DFT results

- V$_4$Co$_3$CaO$_{12}$ (space group P1): r2SCAN+U volume 9.9 Å³/atom
- Al$_2$Ca$_5$Si$_2$N$_8$ (space group Pbcn): r2SCAN magnetic moment 0.00 μB/atom